Relaxed structures from a DFT study of these cases:
- N on Si's site with added H near the interface of Si4O5N2 on Si(001)
- N on Si's site near the interface of Si4O5N2 on Si(001)

They can include metastable forms and reference structures, such as a clean host or a free molecule. Learned potentials proposed many of the starting structures, and made any amorphous part.

A periodic cell (H6N23O54Si153, net moment 1 μB), relaxed in r2SCAN:
236
Lattice="11.5491 0 0 0 11.5491 0 -0.5436 -0.5228 28.8671" pbc="T T T"
O 10.913 7.287 0.124
O 0.411 11.35 0.308
O 3.315 11.321 0.333
Si 10.315 11.41 0.505
Si 9.303 3.837 0.557
O 5.161 6.025 0.597
Si 4.958 11.252 0.631
Si 2.195 3.567 0.666
Si 4.585 7.536 0.656
Si 5.184 3.285 0.823
Si 9.48 7.444 0.983
Si 2.288 7.588 1.028
Si 1.86 11.352 1.133
Si 9.579 1.787 1.812
O 5.573 8.074 1.836
Si 5.484 5.232 2.04
Si 1.813 5.527 2.043
Si 9.575 9.569 1.963
Si 5.497 1.461 2.137
Si 1.858 1.828 2.247
Si 9.4 5.513 2.217
Si 5.556 9.663 2.291
Si 1.843 9.424 2.395
Si 7.601 1.718 3.269
Si 11.371 1.853 3.421
Si 7.413 5.595 3.415
Si 11.418 5.552 3.435
Si 7.639 9.644 3.394
Si 3.675 5.556 3.524
Si 11.361 9.447 3.522
Si 3.721 1.72 3.65
Si 3.719 9.567 3.757
Si 7.521 3.646 4.746
Si 7.524 7.599 4.708
Si 7.61 -0.074 4.825
Si 11.381 7.49 4.821
Si 11.39 11.44 4.795
Si 3.731 3.681 4.941
Si 11.399 3.696 4.872
Si 3.73 7.51 4.891
Si 3.68 11.445 5.082
Si 9.434 7.52 6.142
Si 5.68 3.669 6.247
Si 9.436 3.693 6.18
Si 1.763 7.527 6.197
Si 5.676 7.55 6.202
Si 9.504 11.428 6.202
Si 1.769 3.677 6.254
Si 1.696 11.429 6.273
Si 5.704 11.425 6.258
Si 9.482 9.46 7.519
Si 1.751 1.776 7.637
Si 5.686 1.767 7.641
Si 9.48 1.776 7.578
Si 1.773 5.625 7.595
Si 5.692 5.629 7.584
Si 9.449 5.625 7.556
Si 1.741 9.463 7.552
Si 5.67 9.469 7.582
Si 3.718 1.746 8.94
Si -0.167 5.633 8.944
Si 3.73 5.635 8.932
Si -0.16 9.463 8.921
Si 3.688 9.483 8.882
Si 7.6 9.459 8.945
Si 7.607 1.757 9.009
Si 11.377 1.771 8.973
Si 7.581 5.635 8.988
Si -0.165 -0.176 10.316
Si 3.686 -0.184 10.296
Si -0.167 3.693 10.302
Si 3.735 3.678 10.271
Si 7.632 3.704 10.336
Si -0.143 7.577 10.312
Si 3.698 7.595 10.281
Si 7.617 7.57 10.355
Si 7.583 11.35 10.357
Si 1.788 3.638 11.601
Si 5.672 3.662 11.62
Si 5.629 7.636 11.629
Si 1.766 -0.195 11.679
Si 9.508 -0.187 11.746
Si 9.534 3.772 11.747
Si 1.784 7.556 11.685
Si 5.6 11.322 11.662
Si 9.548 7.582 11.75
Si 5.717 5.66 12.846
Si 1.868 5.541 12.926
Si 1.766 1.747 13.022
Si 5.631 1.705 12.971
Si 9.463 1.788 13.034
Si 9.809 5.7 13.132
Si 1.771 9.473 13.11
Si 5.61 9.475 13.151
Si 9.513 9.476 13.204
Si 7.68 5.807 14.066
Si 3.823 5.535 14.194
Si 3.725 1.712 14.342
Si 7.513 1.722 14.378
Si -0.171 1.811 14.389
Si 3.656 9.353 14.529
Si -0.089 9.479 14.599
Si 7.551 9.598 14.552
Si 0.374 5.726 14.712
Si 7.346 3.868 15.252
Si 3.747 3.669 15.658
Si 3.3 7.245 15.688
Si 7.515 7.54 15.651
Si 3.725 -0.16 15.774
Si -0.23 -0.072 15.81
Si -0.256 3.667 15.825
N 1.512 6.786 15.794
Si 7.602 -0.014 16.059
Si 0.291 7.873 16.368
Si 9.048 3.87 16.738
Si 5.651 4.444 16.785
Si 9.574 7.122 16.808
Si 1.788 3.414 16.936
Si 5.592 6.799 16.941
Si 1.736 0.137 16.987
H 1.857 1.75 16.98
Si 5.548 -0.018 17.287
N 9.22 5.452 17.369
Si 9.631 -0.032 17.506
O 8.303 2.777 17.79
O 0.917 8.463 17.816
O 5.298 10.132 18.162
O 6.045 3.957 18.34
N 5.611 1.356 18.423
O 9.435 10.202 18.448
O 2.057 3.682 18.516
O 6.144 6.941 18.503
N 9.709 7.593 18.509
O 10.174 1.106 18.589
Si 6.889 2.596 18.601
Si 9.556 5.951 18.941
O 3.164 8.757 19.235
Si 1.774 0.039 19.348
Si 1.524 8.544 19.328
O 10.956 5.28 19.413
Si 4.283 9.934 19.436
Si 9.3 8.931 19.454
N 3.489 -0.067 19.585
Si 4.503 1.329 19.793
N 0.987 1.563 19.933
Si 7.016 7.03 19.869
Si 1.912 3.085 20.037
N 7.695 8.634 19.997
N 1.041 10.117 19.98
Si 10.807 1.376 20.072
O 7.381 2.286 20.102
N 8.341 5.862 20.112
O 1.127 7.174 20.217
N 3.452 2.542 20.593
Si 0.34 5.744 20.654
O 5.245 9.615 20.709
O 7.432 -0.348 20.772
O 10.274 9.104 20.796
O 10.104 2.575 20.907
O 1.321 4.406 20.873
H 6.037 6.826 20.938
O 10.548 0.088 21.01
Si 6.853 9.704 21.019
Si 7.004 1.156 21.225
Si -0.178 10.259 21.188
N 5.322 1.151 21.345
Si 8.947 5.651 21.708
N 10.707 5.92 21.95
H 2.85 0.539 22.089
Si 3.844 1.616 22.085
Si 9.201 2.687 22.276
O 8.573 4.173 22.257
O 7.97 1.626 22.435
O 8.056 6.728 22.524
O 7.149 9.268 22.565
O 0.542 10.371 22.649
Si 7.161 7.819 23.297
O 5.591 7.377 23.374
O 10.123 2.457 23.573
O 3.928 2.049 23.653
H 1.274 4.808 23.661
Si 10.936 6.199 23.653
O 10.778 7.783 24.013
Si 0.999 10.892 24.146
H 7.031 4.417 24.302
N 0.83 5.488 24.263
O 3.202 8.093 24.338
O 2.505 -0.067 24.37
O 9.625 5.575 24.405
O 0.035 0.557 24.585
Si 4.675 7.505 24.7
Si 3.569 1.039 24.923
Si 10.476 1.67 24.937
N 7.805 7.771 24.888
N 7.085 4.972 25.145
N 0.864 9.491 25.114
Si 8.364 6.107 25.282
Si 10.887 8.764 25.308
O 4.906 0.274 25.42
O 4.567 6.029 25.399
O 9.772 9.925 25.415
Si 2.174 8.504 25.546
O 9.208 0.93 25.621
N 5.357 8.627 25.815
Si 1.326 5.547 25.927
O 11.032 2.771 25.967
Si 7.04 8.841 26.021
N 7.263 10.562 26.023
O 3.019 1.946 26.143
Si 5.719 5.149 26.166
O 1.792 7.071 26.205
Si 8.893 11.018 26.248
O 2.451 4.459 26.356
Si 5.923 -0.074 26.655
O 10.867 7.906 26.672
O 2.938 9.375 26.663
N 5.085 3.675 26.788
N 8.854 6.164 26.907
Si 3.387 3.295 27.006
N -0.014 5.25 26.971
Si 4.438 9.107 27.174
O 6.483 1.305 27.301
Si -0.4 3.613 27.335
O 6.287 6.032 27.415
Si 10.445 6.508 27.387
O 7.445 8.382 27.534
O 9.234 10.993 27.838
Si 6.066 2.757 27.93
Si 7.623 6.797 27.931
N 5.091 10.543 27.879
O 0.702 2.849 28.225
O 4.376 7.892 28.221
O 9.857 3.586 28.272
O 7.413 3.45 28.497
H 1.213 7.301 28.542
N 3.18 3.002 28.725

A periodic cell (H6N23O54Si153, net moment 1 μB), relaxed in r2SCAN:
236
Lattice="11.5491 0 0 0 11.5491 0 -0.5436 -0.5228 28.8671" pbc="T T T"
O 10.93 7.3 0.121
O 0.425 11.35 0.305
O 3.328 11.322 0.33
Si 9.319 3.84 0.539
Si 10.328 11.414 0.501
Si 2.201 3.569 0.648
O 5.168 6.035 0.589
Si 4.6 7.551 0.648
Si 4.973 11.265 0.616
Si 5.188 3.288 0.81
Si 9.498 7.454 0.981
Si 2.305 7.596 1.028
Si 1.873 11.354 1.13
Si 9.596 1.792 1.806
O 5.597 8.084 1.823
Si 5.496 5.236 2.027
Si 1.832 5.529 2.034
Si 9.594 9.575 1.968
Si 5.512 1.468 2.13
Si 1.873 1.833 2.239
Si 9.423 5.515 2.203
Si 5.579 9.673 2.28
Si 1.861 9.431 2.399
Si 7.618 1.719 3.264
Si 11.388 1.856 3.416
Si 7.433 5.591 3.404
Si 11.438 5.555 3.428
Si 7.657 9.647 3.399
Si 3.693 5.555 3.519
Si 11.379 9.452 3.527
Si 3.736 1.72 3.644
Si 3.744 9.57 3.754
Si 7.545 3.645 4.742
Si 7.544 7.594 4.706
Si 7.629 -0.069 4.83
Si 11.4 7.49 4.819
Si 11.409 11.447 4.797
Si 3.754 3.679 4.937
Si 11.424 3.699 4.865
Si 3.75 7.509 4.886
Si 3.702 11.448 5.083
Si 9.455 7.521 6.144
Si 9.526 -0.11 6.21
Si 5.705 3.659 6.245
Si 9.466 3.695 6.176
Si 1.782 7.524 6.196
Si 5.696 7.537 6.2
Si 1.792 3.675 6.251
Si 1.715 11.43 6.275
Si 5.725 11.425 6.267
Si 9.5 9.465 7.52
Si 1.778 1.778 7.64
Si 9.519 1.79 7.591
Si 1.798 5.62 7.594
Si 5.716 5.613 7.586
Si 9.478 5.623 7.557
Si 1.756 9.46 7.55
Si 5.683 9.457 7.578
Si 5.716 1.768 7.659
Si 3.753 5.617 8.934
Si -0.142 9.464 8.927
Si 3.701 9.473 8.881
Si 7.611 9.457 8.938
Si 3.738 1.745 8.95
Si -0.132 1.773 8.996
Si 7.65 1.769 9.024
Si -0.138 5.626 8.95
Si 7.611 5.622 8.988
Si -0.119 -0.184 10.335
Si -0.117 3.699 10.331
Si 3.747 3.67 10.294
Si -0.115 7.571 10.313
Si 3.721 7.578 10.272
Si 7.637 7.559 10.34
Si 7.619 11.348 10.349
Si 3.714 11.356 10.294
Si 7.654 3.714 10.372
Si 5.637 -0.155 11.645
Si 5.678 3.695 11.645
Si 5.656 7.661 11.612
Si 1.817 -0.209 11.705
Si 1.819 3.644 11.668
Si 1.811 7.535 11.683
Si 9.566 7.561 11.74
Si 9.54 11.301 11.744
Si 9.578 3.705 11.774
Si 5.63 5.707 12.855
Si 9.45 1.704 13.041
Si 5.591 1.758 13.006
Si 1.827 5.57 13.009
Si 1.76 1.719 13.068
Si 9.691 5.669 13.131
Si 1.889 9.426 13.113
Si 5.733 9.539 13.083
Si 9.629 9.405 13.227
Si 7.585 5.783 14.089
Si 3.777 5.701 14.31
Si -0.212 1.48 14.394
Si 7.493 1.713 14.38
Si 3.694 1.849 14.419
Si 3.833 9.507 14.478
Si 7.639 9.616 14.533
Si 0.09 5.254 14.601
Si 0.077 9.179 14.615
Si 7.269 3.846 15.279
Si 7.59 7.559 15.623
Si 3.57 3.844 15.739
Si 3.763 -0.066 15.772
Si 11.151 3.281 15.815
Si 3.917 7.543 15.769
Si -0.171 11.17 15.84
Si 7.63 -0.019 16.057
N 0.816 5.88 16.167
Si 0.288 7.511 16.451
Si 8.993 3.837 16.738
Si 1.459 4.283 16.83
Si 5.575 4.454 16.805
Si 9.535 7.107 16.842
Si 1.76 0.218 16.95
H 1.739 1.717 16.916
Si 5.817 6.795 16.95
Si 5.568 -0.021 17.285
N 9.225 5.417 17.375
Si 9.648 -0.107 17.485
O 8.256 2.767 17.81
O 1.012 8.177 17.793
O 5.299 10.135 18.165
N 5.603 1.356 18.407
O 1.813 3.936 18.418
O 5.992 3.969 18.352
O 10.167 1.076 18.524
O 6.202 6.975 18.533
N 9.653 7.579 18.533
O 9.373 10.184 18.479
Si 6.843 2.61 18.614
Si 9.533 5.927 18.956
O 3.182 8.735 19.232
Si 1.76 0.032 19.264
Si 1.552 8.483 19.313
O 10.942 5.294 19.431
Si 4.276 9.937 19.437
Si 9.277 8.919 19.491
N 3.468 -0.074 19.577
Si 4.457 1.345 19.741
N 0.968 1.595 19.832
Si 1.849 3.158 19.88
Si 7.027 7.034 19.926
N 1.023 10.078 19.886
Si 10.801 1.372 20.009
O 7.32 2.324 20.123
N 8.332 5.848 20.139
N 7.688 8.639 20.067
O 1.141 7.161 20.263
N 3.408 2.605 20.437
Si 0.336 5.74 20.673
O 5.224 9.617 20.721
O 7.366 -0.317 20.8
O 10.281 9.09 20.806
O 10.582 0.076 20.949
O 10.051 2.539 20.861
O 1.299 4.397 20.875
H 6.019 6.809 20.962
Si 6.825 9.724 21.054
Si -0.151 10.245 21.138
Si 6.93 1.192 21.238
N 5.241 1.204 21.319
Si 8.951 5.646 21.729
H 2.684 0.72 22.021
Si 3.756 1.721 22.006
N 10.704 5.921 21.964
Si 9.179 2.667 22.251
O 8.581 4.167 22.268
O 7.916 1.645 22.441
O 8.062 6.738 22.533
O 7.125 9.287 22.601
O 0.586 10.374 22.593
Si 7.164 7.827 23.309
O 5.599 7.365 23.378
O 10.12 2.424 23.534
O 3.894 2.099 23.596
H 1.272 4.809 23.657
Si 10.94 6.204 23.659
O 10.778 7.788 24.016
Si 1.023 10.896 24.097
O 2.529 -0.055 24.318
H 7.051 4.409 24.325
N 0.838 5.496 24.26
O 3.212 8.097 24.327
O 9.63 5.579 24.415
O 0.051 0.552 24.549
Si 4.682 7.511 24.699
Si 3.578 1.071 24.866
Si 10.494 1.666 24.907
N 7.81 7.779 24.897
N 0.876 9.502 25.08
N 7.094 4.983 25.155
Si 8.371 6.119 25.29
Si 10.9 8.778 25.302
O 4.924 0.317 25.376
O 4.572 6.043 25.413
O 9.781 9.932 25.415
Si 2.18 8.513 25.529
O 9.233 0.936 25.619
N 5.362 8.643 25.807
O 11.057 2.779 25.929
Si 1.335 5.557 25.92
Si 7.044 8.857 26.022
N 7.271 10.578 26.014
O 3.03 1.962 26.104
Si 5.728 5.163 26.173
O 1.799 7.082 26.196
Si 8.904 11.028 26.244
O 2.459 4.471 26.354
Si 5.925 -0.05 26.623
O 2.937 9.387 26.648
O 10.888 7.921 26.67
N 5.093 3.687 26.785
N 8.865 6.184 26.912
Si 3.396 3.299 26.987
N -0.009 5.257 26.962
Si 4.438 9.126 27.161
O 6.493 1.321 27.282
Si -0.395 3.614 27.306
O 6.299 6.046 27.423
Si 10.46 6.523 27.383
O 7.446 8.401 27.537
O 9.242 10.998 27.836
Si 6.073 2.765 27.922
Si 7.633 6.817 27.934
N 5.088 10.57 27.853
O 0.701 2.856 28.212
O 9.851 3.569 28.228
O 4.38 7.916 28.217
O 7.413 3.458 28.506
H 1.23 7.309 28.542
N 3.185 2.995 28.706

A periodic cell (H6N23O54Si153, charge +1), relaxed in r2SCAN:
236
Lattice="11.5491 0 0 0 11.5491 0 -0.5436 -0.5228 28.8671" pbc="T T T"
O 10.93 7.298 0.124
O 0.424 11.347 0.308
O 3.327 11.32 0.333
Si 9.317 3.839 0.536
Si 10.327 11.413 0.497
Si 2.201 3.566 0.648
O 5.168 6.032 0.591
Si 4.601 7.547 0.648
Si 4.973 11.262 0.613
Si 5.188 3.285 0.809
Si 9.496 7.451 0.979
Si 2.304 7.593 1.026
Si 1.872 11.351 1.129
Si 9.594 1.79 1.804
O 5.593 8.08 1.829
Si 5.495 5.231 2.026
Si 1.83 5.527 2.035
Si 9.591 9.573 1.964
Si 5.511 1.465 2.13
Si 1.871 1.83 2.24
Si 9.421 5.513 2.203
Si 5.576 9.67 2.279
Si 1.859 9.426 2.398
Si 7.617 1.716 3.26
Si 11.384 1.854 3.413
Si 7.431 5.588 3.402
Si 11.435 5.553 3.426
Si 7.655 9.645 3.395
Si 3.691 5.552 3.518
Si 11.374 9.451 3.523
Si 3.734 1.717 3.642
Si 3.74 9.568 3.753
Si 7.542 3.641 4.739
Si 7.541 7.592 4.701
Si 7.627 -0.071 4.827
Si 11.397 7.489 4.816
Si 11.404 11.445 4.794
Si 3.75 3.676 4.936
Si 11.418 3.697 4.865
Si 3.747 7.506 4.883
Si 3.698 11.445 5.082
Si 9.45 7.52 6.138
Si 9.52 -0.112 6.208
Si 1.788 3.674 6.246
Si 5.703 3.656 6.242
Si 9.459 3.692 6.175
Si 1.778 7.523 6.19
Si 5.693 7.536 6.195
Si 1.709 11.429 6.27
Si 5.723 11.424 6.263
Si 1.75 9.459 7.544
Si 9.496 9.463 7.516
Si 1.772 1.776 7.634
Si 9.513 1.786 7.594
Si 1.794 5.62 7.587
Si 5.712 5.611 7.579
Si 9.475 5.622 7.551
Si 5.679 9.455 7.572
Si 5.711 1.764 7.656
Si 3.732 1.744 8.941
Si -0.142 5.626 8.943
Si 3.75 5.616 8.925
Si -0.149 9.464 8.922
Si 3.695 9.476 8.87
Si 7.604 9.457 8.934
Si -0.136 1.773 8.992
Si 7.64 1.765 9.028
Si 7.607 5.621 8.98
Si -0.127 -0.184 10.328
Si -0.12 3.701 10.324
Si 3.742 3.668 10.283
Si -0.123 7.57 10.304
Si 3.714 7.579 10.256
Si 7.637 7.556 10.333
Si 3.702 11.355 10.286
Si 7.655 3.716 10.367
Si 7.612 11.337 10.355
Si 5.616 -0.154 11.642
Si 5.671 3.682 11.631
Si 5.645 7.665 11.597
Si 1.807 -0.2 11.697
Si 1.817 3.643 11.659
Si 1.807 7.539 11.67
Si 9.561 7.562 11.739
Si 9.537 11.305 11.744
Si 9.579 3.704 11.77
Si 5.655 5.704 12.822
Si 9.449 1.707 13.04
Si 5.59 1.756 13.006
Si 1.824 5.578 12.99
Si 1.754 1.724 13.064
Si 9.705 5.668 13.124
Si 1.865 9.429 13.096
Si 5.738 9.528 13.076
Si 9.626 9.405 13.223
Si 7.591 5.77 14.078
Si 3.785 5.681 14.286
Si -0.212 1.491 14.394
Si 7.493 1.711 14.379
Si 3.689 1.854 14.409
Si 3.8 9.557 14.469
Si 7.633 9.628 14.533
Si 0.106 5.263 14.604
Si 0.067 9.194 14.617
Si 7.265 3.843 15.282
Si 4.071 7.559 15.648
Si 7.576 7.557 15.587
Si 3.56 3.842 15.74
Si 3.764 -0.04 15.79
Si 11.147 3.293 15.815
Si -0.171 11.184 15.842
Si 7.634 -0.013 16.064
N 0.836 5.902 16.167
Si 0.287 7.526 16.452
Si 8.99 3.837 16.742
Si 1.452 4.289 16.842
Si 5.567 4.428 16.813
Si 9.517 7.103 16.848
H 1.731 1.729 16.916
Si 1.755 0.231 16.959
Si 5.833 6.758 16.974
Si 5.577 -0.019 17.294
N 9.224 5.417 17.377
Si 9.655 -0.102 17.493
O 8.256 2.766 17.808
O 1.03 8.185 17.782
O 5.302 10.129 18.155
N 5.61 1.354 18.412
O 1.826 3.935 18.418
O 5.993 3.961 18.357
O 10.173 1.082 18.525
O 6.247 6.98 18.525
N 9.66 7.581 18.528
O 9.382 10.182 18.475
Si 6.85 2.604 18.625
Si 9.544 5.926 18.962
O 3.193 8.732 19.217
Si 1.768 0.034 19.274
Si 1.562 8.486 19.314
O 10.957 5.298 19.424
Si 4.284 9.935 19.435
Si 9.288 8.922 19.496
N 3.477 -0.076 19.573
Si 4.463 1.343 19.75
N 0.975 1.596 19.834
Si 1.858 3.157 19.887
Si 7.049 7.035 19.943
N 1.034 10.078 19.886
Si 10.807 1.373 20.016
O 7.328 2.322 20.13
N 8.346 5.847 20.142
N 7.701 8.641 20.072
O 1.149 7.162 20.253
N 3.417 2.604 20.44
Si 0.344 5.741 20.676
O 5.235 9.614 20.713
O 7.373 -0.316 20.799
O 10.297 9.085 20.802
O 10.588 0.071 20.944
O 10.057 2.539 20.865
O 1.307 4.398 20.873
H 6.016 6.808 20.951
Si 6.834 9.726 21.06
Si -0.14 10.244 21.143
Si 6.938 1.19 21.248
N 5.248 1.201 21.324
Si 8.96 5.646 21.74
H 2.694 0.718 22.02
Si 3.764 1.72 22.016
N 10.713 5.921 21.964
Si 9.187 2.668 22.259
O 8.584 4.165 22.268
O 7.925 1.643 22.447
O 8.062 6.745 22.521
O 7.13 9.289 22.604
O 0.597 10.375 22.593
Si 7.166 7.827 23.314
O 5.602 7.366 23.376
O 10.13 2.428 23.537
O 3.9 2.099 23.602
H 1.252 4.778 23.674
Si 10.948 6.204 23.664
O 10.786 7.787 24.018
Si 1.029 10.896 24.103
O 2.535 -0.055 24.317
H 7.052 4.403 24.325
N 0.843 5.493 24.262
O 3.215 8.097 24.327
O 9.628 5.58 24.403
O 0.055 0.551 24.547
Si 4.684 7.509 24.699
Si 3.582 1.069 24.872
Si 10.499 1.665 24.911
N 7.814 7.776 24.898
N 0.88 9.501 25.082
N 7.095 4.981 25.154
Si 8.373 6.114 25.29
Si 10.903 8.778 25.305
O 4.927 0.316 25.38
O 4.574 6.039 25.41
O 9.784 9.931 25.414
Si 2.184 8.512 25.53
O 9.236 0.935 25.617
N 5.365 8.639 25.808
O -0.488 2.778 25.932
Si 1.337 5.556 25.924
Si 7.048 8.855 26.023
N 7.273 10.576 26.014
O 3.03 1.96 26.107
Si 5.729 5.16 26.171
O 1.8 7.082 26.197
Si 8.906 11.027 26.242
O 2.461 4.469 26.358
Si 5.929 -0.052 26.626
O 10.889 7.921 26.673
O 2.941 9.384 26.65
N 5.094 3.684 26.786
N 8.868 6.18 26.912
Si 3.397 3.297 26.988
N -0.007 5.256 26.966
Si 4.442 9.123 27.161
O 6.498 1.318 27.285
Si -0.394 3.613 27.308
O 6.299 6.043 27.421
Si 10.462 6.522 27.385
O 7.45 8.398 27.538
O 9.243 10.999 27.835
Si 6.074 2.763 27.92
Si 7.634 6.813 27.931
N 5.091 10.567 27.855
O 0.699 2.852 28.217
O 9.85 3.568 28.229
O 4.384 7.915 28.221
O 7.41 3.459 28.509
H 1.228 7.306 28.541
N 3.184 2.993 28.709

A periodic cell (H6N23O54Si153, charge +1), relaxed in r2SCAN:
236
Lattice="11.5491 0 0 0 11.5491 0 -0.5436 -0.5228 28.8671" pbc="T T T"
O 10.92 7.294 0.128
O 0.414 11.347 0.306
O 3.319 11.318 0.327
Si 9.31 3.839 0.543
Si 10.318 11.415 0.497
Si 2.201 3.565 0.648
O 5.169 6.032 0.592
Si 4.595 7.545 0.649
Si 4.963 11.258 0.615
Si 5.191 3.286 0.81
Si 9.483 7.448 0.98
Si 2.297 7.593 1.027
Si 1.864 11.351 1.128
Si 9.582 1.79 1.807
O 5.581 8.081 1.832
Si 5.488 5.233 2.03
Si 1.821 5.526 2.033
Si 9.575 9.573 1.962
Si 5.5 1.464 2.131
Si 1.862 1.829 2.239
Si 9.404 5.513 2.209
Si 5.562 9.671 2.284
Si 1.848 9.427 2.398
Si 7.603 1.717 3.267
Si 11.374 1.855 3.414
Si 7.416 5.591 3.412
Si 11.423 5.554 3.425
Si 7.641 9.647 3.4
Si 3.679 5.552 3.52
Si 11.361 9.45 3.521
Si 3.723 1.718 3.645
Si 3.726 9.569 3.758
Si 7.523 3.642 4.747
Si 7.524 7.596 4.709
Si 7.608 -0.07 4.835
Si 11.379 7.49 4.815
Si 11.386 11.445 4.794
Si 3.735 3.677 4.94
Si 11.404 3.699 4.863
Si 3.73 7.507 4.888
Si 3.681 11.449 5.087
Si 9.434 7.522 6.143
Si 9.504 -0.11 6.212
Si 1.77 3.675 6.249
Si 9.445 3.695 6.175
Si 1.759 7.524 6.193
Si 5.674 7.538 6.204
Si 5.684 3.656 6.254
Si 1.69 11.429 6.272
Si 5.702 11.426 6.274
Si 1.728 9.46 7.548
Si 9.476 9.465 7.521
Si 1.744 1.776 7.637
Si 9.49 1.793 7.592
Si 1.771 5.621 7.591
Si 5.69 5.614 7.591
Si 9.455 5.623 7.555
Si 5.655 9.457 7.583
Si 5.686 1.766 7.673
Si -0.164 5.627 8.948
Si 3.722 5.619 8.933
Si -0.169 9.465 8.928
Si 3.668 9.473 8.882
Si 7.588 9.459 8.94
Si 3.695 1.742 8.955
Si -0.164 1.776 8.998
Si 7.627 1.77 9.034
Si 7.59 5.621 8.989
Si -0.153 -0.181 10.335
Si -0.152 3.703 10.333
Si 3.694 3.673 10.291
Si -0.138 7.57 10.312
Si 3.684 7.578 10.274
Si 7.613 7.56 10.339
Si 3.67 11.351 10.299
Si 7.62 3.72 10.382
Si 7.597 11.345 10.358
Si 5.602 -0.148 11.632
Si 5.625 3.688 11.63
Si 5.627 7.663 11.6
Si 1.77 -0.21 11.716
Si 1.772 3.654 11.682
Si 1.776 7.534 11.698
Si 9.547 7.561 11.742
Si 9.551 3.707 11.784
Si 9.522 11.295 11.763
Si 5.543 5.7 12.829
Si 9.428 1.706 13.049
Si 5.55 1.76 13
Si 1.752 5.577 13.041
Si 1.731 1.724 13.068
Si 9.659 5.681 13.141
Si 1.837 9.425 13.13
Si 5.702 9.55 13.06
Si 9.633 9.382 13.251
Si 7.52 5.739 14.021
Si 3.722 5.704 14.317
Si -0.227 1.483 14.396
Si 7.455 1.717 14.365
Si 3.661 1.844 14.422
Si 3.813 9.523 14.457
Si 7.62 9.668 14.504
Si 0.032 5.313 14.695
Si 0.084 9.117 14.73
Si 7.21 3.849 15.276
Si 7.309 7.568 15.457
Si 3.516 3.835 15.746
Si 3.76 -0.068 15.781
Si 11.123 3.279 15.829
Si 3.653 7.583 15.789
Si -0.146 11.174 15.847
Si 7.627 0.009 16.056
N 0.753 5.879 16.285
Si 1.309 7.528 16.416
Si 8.952 3.78 16.709
Si 5.514 4.445 16.815
Si 9.05 7.008 16.845
Si 1.421 4.252 16.878
Si 1.771 0.213 16.985
H 1.756 1.712 16.955
Si 5.637 6.798 16.973
Si 5.574 -0.013 17.289
N 9.168 5.379 17.37
Si 9.675 -0.055 17.452
O 8.225 2.724 17.78
O 1.144 8.114 17.943
O 5.339 10.137 18.171
N 9.652 7.616 18.322
N 5.602 1.364 18.409
O 1.815 3.897 18.449
O 5.993 3.982 18.351
O 9.399 10.226 18.432
O 10.198 1.114 18.503
O 6.268 6.988 18.477
Si 6.829 2.612 18.617
Si 9.646 5.969 18.907
Si 1.806 0.014 19.302
O 3.302 8.709 19.33
O 11.067 5.415 19.383
Si 1.681 8.468 19.446
Si 9.317 8.943 19.395
Si 4.354 9.95 19.475
N 3.513 -0.082 19.59
Si 4.48 1.347 19.759
N 0.996 1.563 19.866
Si 1.866 3.128 19.916
Si 7.084 7.058 19.888
N 1.115 10.058 19.948
Si 10.824 1.35 20.005
N 7.743 8.663 20.001
O 7.329 2.349 20.12
N 8.446 5.932 20.091
O 1.259 7.16 20.395
N 3.43 2.593 20.462
Si 0.404 5.752 20.715
O 10.352 9.029 20.685
O 5.318 9.647 20.742
O 7.438 -0.289 20.783
O 10.578 0.02 20.888
O 10.087 2.516 20.863
O 1.307 4.371 20.898
H 6.077 6.806 20.915
Si 6.92 9.747 21.041
Si -0.128 10.214 21.127
Si 6.965 1.207 21.238
N 5.278 1.2 21.326
Si 8.997 5.672 21.708
H 2.739 0.678 22.026
Si 3.79 1.7 22.028
N 10.74 5.923 21.963
Si 9.207 2.684 22.246
O 8.607 4.183 22.197
O 7.942 1.668 22.44
O 8.073 6.741 22.497
O 7.233 9.288 22.572
O 0.544 10.359 22.605
Si 7.197 7.834 23.299
O 5.62 7.416 23.351
O 10.132 2.46 23.541
O 3.908 2.087 23.609
H 1.223 4.731 23.7
Si 10.955 6.195 23.671
O 10.792 7.777 24.027
Si 1.009 10.895 24.105
O 2.516 -0.053 24.313
H 7.059 4.394 24.314
N 0.849 5.483 24.265
O 3.221 8.104 24.316
O 9.626 5.568 24.388
O 0.042 0.561 24.538
Si 4.696 7.519 24.679
Si 3.573 1.06 24.879
Si 10.489 1.675 24.91
N 7.825 7.771 24.888
N 7.1 4.972 25.142
N 0.878 9.501 25.085
Si 8.377 6.105 25.284
Si 10.904 8.774 25.314
O 4.913 0.296 25.384
O 4.589 6.038 25.37
O 9.785 9.93 25.416
Si 2.19 8.514 25.521
O 9.224 0.935 25.601
N 5.371 8.633 25.805
O 11.045 2.78 25.94
Si 1.341 5.555 25.928
Si 7.054 8.85 26.017
N 7.271 10.572 26.009
O 3.026 1.958 26.109
Si 5.729 5.156 26.154
O 1.801 7.083 26.184
Si 8.902 11.029 26.238
O 2.467 4.472 26.358
Si 5.924 -0.061 26.627
O 2.949 9.383 26.642
O 10.889 7.919 26.681
N 5.094 3.684 26.778
N 8.871 6.171 26.905
Si 3.397 3.296 26.99
N -0.002 5.256 26.971
Si 4.446 9.115 27.16
O 6.487 1.315 27.277
Si -0.393 3.614 27.318
O 6.297 6.043 27.401
Si 10.461 6.518 27.39
O 7.459 8.392 27.529
O 9.238 11.01 27.83
Si 6.074 2.763 27.915
Si 7.633 6.805 27.924
N 5.093 10.558 27.859
O 0.709 2.847 28.208
O 4.381 7.905 28.215
O 9.864 3.58 28.255
O 7.419 3.454 28.488
H 1.221 7.309 28.541
N 3.187 2.994 28.71
